Computed values

Within optB86b-vdW, a van der Waals heterostructure of monolayer ZrS2 on polar monolayer Ga2Se3 (α-In2Se3 structure) (1×1 on 1×1 cells, the polar layer strained to fit, the polar layer's dipole towards ZrS2, which lies on its fourfold side) (remark: not checked against measurements; rough, as the gap is nearly or fully closed) is found to have a valence band offset (ZrS2's edge minus the polar layer's) of -1.140 eV, a valence band edge of ZrS2 relative to the vacuum below the polar layer of -6.928 eV, a conduction band offset (ZrS2's edge minus the polar layer's) of -0.987 eV and a conduction band edge of ZrS2 relative to the vacuum below the polar layer of -5.846 eV.
one Cu atom on a free-standing 1H-TaS2 sheet with an isolated Ta vacancy was studied in RPBE on rev-vdW-DF2 geometries (remark: not checked against measurements; leaving the opening costs more), where its barrier to pass through the sheet from its deepest site equals 0.73 eV.
Cr single atom + 2 V_Se2 (adjacent columns) in free-standing 1H-WSe2 monolayer was studied in rev-vdW-DF2 on r2SCAN+rVV10 geometries (remark: the same calculation in r2SCAN+rVV10 missed its lab check), where its binding energy (at its deepest site, against the free atom, positive if bound) equals 2.84 eV, its energy relative to the free atom (at the transition state for passing through) equals -2.18 eV, its energy relative to an adatom on the pristine sheet (at its deepest site) equals -1.95 eV and its energy relative to an adatom on the pristine sheet (at the transition state for passing through) equals -1.29 eV.
SiBr* → Br* + Si* on the Si-terminated C54-TiSi2(111) surface was studied in harmonic transition-state theory on r2SCAN+rVV10//rev-vdW-DF2 (remark: the same calculation in rev-vdW-DF2 missed its lab check on barriers), where its log10 of the forward rate constant in s⁻¹ (200 °C) equals 9.0, its log10 of the forward rate constant in s⁻¹ (300 °C) equals 9.7 and its log10 of the forward rate constant in s⁻¹ (400 °C) equals 10.1.
The reaction Si-O + H2O → Si-OH + H-O of one molecule with one Si-O bond in amorphous SiOₓ with x = 1.5 (modelled as Si44O66) (at one 1.63 Å bond picked for a low product, with the attacked Si bonded to 4 O, and the leaving O to 2 Si at an angle of 153° to the bond) was studied in rev-vdW-DF2 on r2SCAN+rVV10 geometries (remark: barely checked against measurements; the glass is a bond-switching model; probably about 0.2 eV too low, to judge by coupled cluster on molecules), where its transition-state energy (relative to the free gas and the empty glass) equals 0.87 eV and its activation barrier (from the molecule's lowest state beside the bond) equals 1.40 eV.
Within r2SCAN+rVV10, one HF molecule in amorphous carbon hydrogenated to 36 at.% H (model composition C96H54) (at one cell's lowest site, centred 2.1 Å from the nearest atom of the undisturbed glass, closest contact H to C 1.95 Å, at rest) (remark: the glass is a bond-switching model) is found to have a Bader charge of the molecule of -0.08 e, a bond length in the molecule of 0.960 Å, a largest displacement of an atom of the glass of 0.04 Å and a strain energy of the glass of 0.02 eV.
Within HSE06//r2SCAN+rVV10, hydroxylated rutile SnO2(110), with 4.7 terminal OH and 4.7 bridging OH per nm², after adsorbing 0.8 HF per nm² (1.29 nm² cell) (remark: sensitive to the slab's thickness) is found to have a highest occupied level of the slab's upper half (relative to vacuum) of -8.49 eV and a lowest unoccupied level of the slab's upper half (relative to vacuum) of -5.11 eV.
Within TASK on r2SCAN geometries, rhombohedral (R3m) InGaZnO4 in which 6.25% of the Zn is replaced by Mg ([Mg] = 7.7×10²⁰ cm⁻³) (crystal with Ga and Zn in separate layers, periodic array of neutral dopants, at the undoped r2SCAN lattice, no spin-orbit coupling) (remark: not checked against measurements) is found to have a dopant scattering potential for electrons (rms matrix element times cell volume, between states 0.60 Å⁻¹ apart and 1.09 eV from the band edge) of 23 eV Å³.
Within rev-vdW-DF2, MoF4* → MoF3* + F* on the Si-terminated Mo5Si3(110) surface (remark: the saddle is mainly another motion than the bond's breaking; further bonds break past the saddle) is found to have a Mo-F distance in the transition state (breaking bond) of 2.32 Å, a magnitude of the transition state's imaginary frequency (rigid slab) of 16 cm-1, a net Bader charge on the adsorbate in the transition state of -1.26 e and a zero-point correction to the forward barrier of -0.01 eV.
Within ωB97M-V//ωB97X-D3(BJ), gaseous Rh(MeCp) (remark: the singlet is spin-contaminated, so the true gap may be twice this) is found to have an energy of the singlet relative to the triplet of 26.9 kJ/mol.
An N atom (in C10H24N3W; bonded to 2 C and W) of the adsorbed product of the step N-H* + W(NtBu)2(NMe2)2 → N-W(NtBu)2(NMe2)* + HNMe2 on β-Si3N4 (0001) facet functionalized with NH2 at 6.0/nm² and NH at 6.0/nm² (coverage 0.67 per nm²) was studied in PBEsol ΔSCF on r2SCAN+rVV10 geometries (remark: not checked against measurements; the product may have lower forms), where its core-level N 1s binding-energy shift (relative to N bonded to 2 C and W in gaseous W(NtBu)2(NMe2)2) equals -0.78 eV.
gaseous TiHF (name: fluorohydridotitanium) was studied in ωB97M-V//ωB97X-D3(BJ), where its change in the cation's energy on relaxing from the neutral's geometry equals -0.27 eV.